Simulation summary

PET-MAD-S 1.6 (machine-learned potential) gives tetragonal Sr₂Zn₃Ga₄Pb (space group P4̄m2, no. 115) a ΔEf of -0.37 eV atom⁻¹.

r2SCAN predicts that tetragonal RaCrS₂ (space group P4/nmm, no. 129) has a longitudinal wave speed cL in a polycrystal of 4.072 km/s, a transverse acoustic velocity vT in polycrystalline form of 2.249 km/s and an elastic-constant Debye temperature TD of 253.6 K.

MACE-MPA-0 (machine-learned potential) predicts that orthorhombic aluminum tetraoxycarbide (space group Cmc2₁, no. 36) (+0.5% uniaxial strain along [100]) has an E(ε) − E(0) of 0.208 meV/atom and a uniaxial stress σ (positive in tension) of 1.062 GPa.

HSE06+D3(BJ) gives triclinic CH₈N₄O₄S (space group P1̄, no. 2) (at 1 GPa) an effective mass of electrons of 4.62 m₀.

PET-OMat-S (machine-learned potential) predicts that Pt2Co5Ni3 (space group P3m1) has a lowest optical phonon frequency at Γ (imaginary shown as negative) of 35.18 cm⁻¹.

HISS predicts that AlGa4NP4 (space group R3m) has a calculated smallest valence-to-conduction band gap at the same k-point of 1.377 eV.

When unstrained ZnSiO3 (ilmenite, R-3) is measured, a = 4.746, c = 13.757 Å and the density is 5.253 g/cm³ (X-ray density, powder X-ray diffraction). HSE06 gives ilmenite-type zinc metasilicate (space group R3̄, no. 148) (+3.6% uniaxial strain along [0001]) a lattice constant a of 4.729 angstrom, a lattice constant c of 14.33 angstrom, a mass per unit volume of 5.079 g/cc, a mean NN distance of 1.817 angstrom, a minimum first-shell distance around Si of 1.776 angstrom and a longest center-to-vertex distance in the Si coordination polyhedron of 1.803 angstrom.

MACE-MPA-0 (machine-learned potential) gives FeRu6Zn (space group P4/mmm) an elastic stiffness c44 of 122.2 GPa, a Poisson's ratio (Hill) of 0.322, a longitudinal wave speed cL in a polycrystal of 5.835 km/s, a transverse acoustic velocity vT in polycrystalline form of 2.987 km/s and an elastic-constant Debye temperature TD of 417.4 K.